Simulation summary

Formula  System  Method  Remark  Participation of the named motion in the band [%]
α-cristobalite SiO2(101) with 4.9 single silanols per nm²  band of the rock of CH3 bonded to N (mixed with the rock of CH3 bonded to C; the lower in wavenumber of 2 such; 2 modes per cell) at the reacting site before the step O-Hf(NEtMe)(OH)2* + H2O → O-Hf(OH)3* + HNEtMe (earlier: Hf(NEtMe)4 binds at O-H and loses NEtMe as HNEtMe, then H2O replaces the grafted group's NEtMe with OH, releasing HNEtMe (twice)), 1.6 nm² cell  r2SCAN+rVV10  -  52
hydroxyl-terminated α-Al2O3(0001) (15.3 μ-OH/nm²)  band of the rock of CH3 bonded to Si (mixed with the bend of OH bonded to two Al; the highest in wavenumber of 3 such; 2 modes per cell) at the reacting site before the step O-SiMe3* + Al2Me6 → O-Al2Me5* + SiMe4 (earlier: SiMe3(NMe2) binds at O-H and loses NMe2 as HNMe2), 1.4 nm² cell  r2SCAN+rVV10  -  57
hydroxylated (001) face of monoclinic-phase HfO2 with bridge-bonded OH at an areal density of 7.6 nm⁻²  band of the antisymmetric Hf-O stretch of O bonded to three Hf (the 3rd highest in wavenumber of 3 such; one mode per cell) at the reacting site after the step O-H* + O-HfCl3* → (O)2HfCl2* + HCl (earlier: HfCl4 binds at O-H and loses Cl as HCl; one surface proton had also moved), 1.1 nm² cell  r2SCAN+rVV10  the product may have lower forms; less sure, as it couples to atoms that were held  76
clean Ru(0001) surface  band of the bend of CH bonded to two C and Ru (mixed with the C-C stretch of CH bonded to two C and Ru; the 3rd highest in wavenumber of 6 such; 3 modes per cell) at the reacting site after the step RuCp2 → C10H9Ru* + H* (RuCp2 dissociates at a C-H bond of a ring), 1.0 nm² cell  r2SCAN+rVV10  the product may have lower forms  77